r2SCAN meta-GGA gives the (100) surface of Mn2GaGe (I4mm, no. 107) (5.4 Å thin film) (remark: doubtful) an electron work function of 4.24 eV. EV93 predicts that the (100) surface of ZrPd5Ag2 (I4/mmm, no. 139) (8.1 Å thin film) has an electron work function of 3.86 eV. DFT-LDA predicts that the (10-10) surface of Mg3PdAl3Ge2 (P-62m, no. 189) (17.5 Å thin film) has an electron work function of 4.10 eV. HSE06 hybrid DFT predicts that the (11-20) surface of NbTi2SiC4 (P3m1, no. 156) (8.1 Å thin film) has an electron work function of 3.45 eV. HISS gives the (11-20) surface of RuRh3Co2 (P3m1) (4.0 Å film) an electron work function of 4.49 eV. HSE06 hybrid DFT gives the (11-20) surface of In3Cu2Co2Sb3 (P3m1, no. 156) (4.1 Å thin film) an electron work function of 4.35 eV. HSE06 hybrid DFT predicts that the (100) surface of Ag2Te2Se (C2/m, no. 12) (3.5 Å thin film) has an electron work function of 5.23 eV. rVV10 predicts that a two-dimensional structure of YInSe3 (R3m, no. 160) (3 layers thick) (remark: doubtful) has an electron work function of 4.09 eV. DFT (PBEsol) predicts that the (010) surface of RuCo5Al6 (Cmmm, no. 65) (6.0 Å thin film) has an electron work function of 4.88 eV. HSEsol+SOC gives the (11-20) surface of HfTiNbN3 (P3m1, no. 156) (4.6 Å thin film) an electron work function of 3.47 eV. HSEsol gives the (110) surface of Sc2Au3Ag (P4mm, no. 99) (9.9 Å thin film) an electron work function of 4.29 eV. WC predicts that a (100) thin film of TaV5C4 (slab thickness of about 12 Å, surface indexed in the ordered cell) has an electron work function of 4.38 eV. DFT (PBEsol) predicts that the (010) surface of Ti2CoNiSi2 (Pmc21) (20.7 Å film) has an electron work function of 3.78 eV. r²SCAN+SOC gives the (100) surface of Pt4CuAl3 (Fmmm, no. 69) (9.9 Å thin film) an electron work function of 4.93 eV. r²SCAN+SOC predicts that the (10-10) surface of LaAu2ZnGa2 (P-3m1, no. 164) (11.4 Å thin film) has an electron work function of 4.43 eV. DFT-LDA gives the (101) surface of NbSn2 (I4/mcm, no. 140) (6.5 Å thin film) (remark: doubtful: the cells may differ in a second way, such as a distortion that only some of them made, so their differences needn't come from the stated change) an electron work function of 4.33 eV.